Computed values

We ran r2SCAN on the neutral vacancy (Vac(Mg)) in hcp elemental magnesium (magnesium chemical potential at its upper limit) and found that its formation energy before relaxation is 0.97 eV.
We ran r2SCAN on Hf2Cr2C3 (No. 12) and found that its formation energy from the elements is -0.56 eV/atom.
When the Ge_Te + Te_Ge antisite pair in SrGeTeO6 (No. 149) (charge: 0) is calculated with r2SCAN, the defect formation energy E_form of a closely spaced antisite pair is 1.28 eV.
We ran r2SCAN on a small electron polaron in Mg2Zn3SeS4 (No. 119) (remark: no self-trapped carrier was found) and found that its self-trapping energy EST is 0.00 eV.
We ran r²SCAN with HSE06 band edges on a H interstitial defect (H(i)) in kesterite Ag2ZnSiSe4 (under the most favorable growth conditions for the defect) and found that its E_f(q = +1, EF = E_VBM) is 0.60 eV, its E_f(q = 0, EF = E_VBM) is 2.45 eV and its E_f(q = -1, EF = E_VBM) is 3.15 eV.
We ran r2SCAN on the (10-1) surface of CeErS3 (P21/m) (ending in S (out of CeS) over S, Er, Ce (out of CeS) and ErS2) and found that its WF is 4.48 eV.
When an Y-for-Sr substitution (Y(Sr)) in strontium pentafluoroaluminate (No. 14) (4e (0.26, 0.72, 0.54)) is calculated with r²SCAN with HSE06 band edges, the ZPL for capture of a valence-band hole (initial charge state 0) is 8.78 eV, the lattice relaxation energy for hole capture by the 0 charge state is 1.90 eV, the average phonon energy for hole capture in charge state 0 is 45 meV, the lower bound on the Huang–Rhys factor S for hole capture in charge state 0 is 42.2, the classical nonradiative hole-trapping barrier (defect charge 0 before capture) is 6.20 eV and the peak photon energy emitted if hole capture by the 0 charge state is radiative is 6.88 eV.
When the (100) La3NS3 surface (No. 62) (LaS-terminated, with S beneath, from the bulk band edges) is calculated with r2SCAN, the conduction band minimum below the vacuum level is 3.17 eV.
When the P_S + S_P antisite pair in Ag4P2S7 (No. 15) (charge: 0) is calculated with r2SCAN, the defect formation energy E_form of a closely spaced antisite pair is 3.48 eV.
When Zr on Ho's site in Ho2Si4CN6 (P21/c) (site 4e at 0.16 0.09 0.42) is calculated with r²SCAN with HSE06 band edges (remark: further charges may be stable), the N_unpaired (excluding 4f, q = +1) is 0.00, the N_unpaired (excluding 4f, q = 0) is 1 and the N_unpaired (excluding 4f, q = -1) is 2.
When Au on Si's site next to interstitial Cr in diamond cubic Si (Fd-3m) is calculated with HSE06 (remark: shallow levels aren't counted), the highest stable charge state is 1 e and the lower limit of the stable charge-state range is -1 e.
When the (100) BST 50/50 surface (No. 107) (terminated by half a plane of O, with BaSrTi2O2 beneath, from the bulk band edges) is calculated with r2SCAN, the conduction band minimum below the vacuum level is 3.97 eV.
We ran r²SCAN+U on a randomly substituted solid solution of YMn0.5Cr0.5O3 (No. 62) and found that its average Cr–O nearest-neighbor distance is 2.00 angstrom and its average Mn–O nearest-neighbor distance is 2.02 angstrom.
When a Gd-for-Mg substitution (Gd(Mg)) in MgAl2TiO6 (No. 146) is calculated with r²SCAN with HSE06 band edges (remark: further charges may be stable), the PL FWHM (300 K, hole capture, initial charge 0) is 0.68 eV.
We ran r2SCAN on the vacancy-Sr pair (Vac(O)–Sr(Zr)) in monoclinic zirconium oxide (No. 14) and found that its energy of the lowest-lying structure found with net charge 0 and pair distance 3.61 Å, referenced to the closest pair is 0.89 eV, its energy of the lowest-lying structure found with net charge 0 and pair distance 3.75 Å, referenced to the closest pair is 1.23 eV, its energy of the lowest-lying structure found with net charge 0 and pair distance 3.96 Å, referenced to the closest pair is 1.02 eV, its energy of the lowest-lying structure found with net charge 0 and pair distance 4.31 Å, referenced to the closest pair is 1.18 eV, its energy of the lowest-lying structure found with net charge 0 and pair distance 4.57 Å, referenced to the closest pair is 1.13 eV and its energy of the lowest-lying structure found with net charge 0 and pair distance 4.81 Å, referenced to the closest pair is 1.02 eV.
When the (100) B1 magnesium monosulfide surface (MgS-terminated, with MgS beneath, from the bulk band edges) is calculated with r2SCAN, the conduction band minimum below the vacuum level is 2.17 eV.
We ran r2SCAN on the (10-14) Y2AuAl6Si4 surface (No. 166) (Si-terminated, with YAl2 beneath) and found that its surface energy is 1.08 J/m2.
When the (100) CaNiP2O7 surface (No. 2) (O-terminated, with O and O beneath) is calculated with r²SCAN+U, the surface energy is 0.50 J/m2.
When Zr4N3 (No. 12) is calculated with r2SCAN, the volume per atom is 13.9 Å^3/atom.
We ran r2SCAN on the (110) Cu2Al2Se3S surface (No. 5) (Se-terminated, with Al and Se beneath, from the bulk band edges) and found that its conduction band minimum below the vacuum level is 3.93 eV.
We ran r2SCAN on a dilute Ni dopant in zirconium disilicide (No. 63) (remark: it replaces Si; with a chemical potential of -0.01 eV for the replaced atom) and found that its solution enthalpy referenced to the pure solute element is 0.05 eV.
We ran HSE06 on the Si-C pair (Si(Al)–C(N)) in 2H-aluminium nitride (remark: C_N(+5) may not be converged) and found that its pair binding energy (EF at the VBM, isolated defects minus complex) is -1.06 eV.
We ran r²SCAN with HSE06 band edges on F on O's site in Sr2NdTaO6 (P21/c) (site 4e at 0.18 0.04 0.27, in the growth that favours it most) (remark: further charges may be stable) and found that its formation energy ΔEf with the Fermi level at the center of the bandgap is -0.76 eV.
When a Te-on-Bi antisite (Te(Bi)) in BiIn3Te6 (No. 11) (under the most favorable growth conditions for the defect) is calculated with r²SCAN+rVV10 with HSE06 band edges (remark: further charges may be stable), the formation energy ΔEf with the Fermi level at the center of the bandgap is 0.12 eV.
When the (001) surface of Ag2Te4O11 (P-1) (ending in Ag over half a plane of Te and O) is calculated with r2SCAN, the empty surface state depth below EC is 0.21 eV and the half the trace of the surface stress tensor (tensile positive) is 1.9 N/m.
We ran r²SCAN+rVV10 with HSE06 band edges on a N-for-Sb substitution (N(Sb)) in zincblende aluminium antimonide and found that its number of unpaired spins in charge state 0 is 0.00, its number of unpaired spins in charge state -1 is 1 and its number of unpaired spins in charge state -2 is 0.00.
When Ga on Ag's site in chalcopyrite AgGaS2 (I-42d) (in the growth that favours it most) is calculated with r²SCAN with HSE06 band edges (remark: further charges may be stable), the formation energy ΔEf with the Fermi level at the center of the bandgap is 1.00 eV.
When a small electron polaron in K2AgSbS4 (No. 34) is calculated with r²SCAN+rVV10, the self-trapping energy EST is 0.42 eV, the Ec − Et is 1.17 eV, the lattice distortion energy is 0.75 eV and the activation energy for hopping is 0.28 eV.
When the (010) surface of Ca6Sb3P (P21/c) (ending in Ca over Ca and CaSb, from the bulk band edges) is calculated with r²SCAN+rVV10, the E_vac − E_VBM is 3.07 eV.
We ran r²SCAN+rVV10 with HSE06 band edges on a N-for-S substitution (N(S)) in W3Se4S2 (No. 187) (remark: The perfect crystal gains by a distortion that a defect or a carrier set off in another calculation, so it is probably unstable at 0 K, and these numbers are for the undistorted form) and found that its charge-state transition level (0/-1) referenced to the VBM is 0.22 eV and its charge-state transition level (0/-1) under the CBM is 0.86 eV.
When a Cl-for-S substitution (Cl(S)) in LiAg2PS4 (No. 121) is calculated with r²SCAN with HSE06 band edges, the number of unpaired spins in charge state +1 is 0.00, the number of unpaired spins in charge state 0 is 1 and the number of unpaired spins in charge state -1 is 0.00.
We ran r²SCAN with HSE06 band edges on a vanadium-on-Zn antisite in BiZn2VO6 (No. 2) (2i site at (0.28, 0.39, 0.67)) and found that its zero-phonon transition energy for electron capture by the q = +3 defect is 2.27 eV, its lattice reorganization energy λ (e⁻ capture, initial q = +3) is 0.78 eV, its avg. phonon energy (e⁻ capture at q = +3) is 72 meV, its lower bound on the Huang–Rhys factor S for electron capture in charge state +3 is 10.7, its classical ΔEb for nonradiative electron capture at charge +3 is 0.72 eV and its emission peak energy for radiative electron capture in charge state +3 is 1.49 eV.